Calculations on tetragonal bismuth oxychloride [P4/nmm] (6 GPa) with GW (G0W0 from PBE) yield a calculated smallest valence-to-conduction band gap at the same k-point of 3.719 eV. As measured, BiOCl (P4/nmm) at ambient pressure has a smallest direct gap of 3.5 eV (298 K, optical absorption). With PBE, we obtain for rhombohedral CdPbSSe [R3m] (-0.8% isotropic strain within the (0001) plane) an average volume per atom of 25.0 Å^3/atom. With PBEsol, we obtain for BaCaTiO4 [I4mm] (+1.6% biaxial strain in the (100) plane) an elastic strain energy of 4.120 meV per atom and a ⟨σ∥⟩ (tension positive) of 3.052 GPa. Calculations on 21R-silicon carbide [R3m] (+2.4% isotropic strain within the (0001) plane) with PBE yield an electron effective mass of 0.42 m_0. In experiments on unstrained SiC (alpha, wurtzite, P63mc), the electron mass is 0.6 m_e (300 K). Calculations on trigonal CGeNbSn [P3m1] with MACE-MPA-0 (machine-learned potential) yield a lowest ω_opt(Γ) (< 0 if imaginary) of 32.40 cm^-1. With optB88-vdW, we obtain for trigonal HfS3SeSn [P3m1] ([1-100] axis strained by +2.4%, remaining dimensions unchanged) an electron effective mass of 0.48 m_0. With PET-MAD-S 1.6 (machine-learned potential), we obtain for a sheet of Ga2SeTe a lowest ω_opt(Γ) (< 0 if imaginary) of 49.92 cm^-1. With LDA, we obtain for cubic Al2Ru [Fm-3m] (in the Al2Cu lattice) a lowest ω_opt(Γ) (< 0 if imaginary) of 302.1 cm^-1.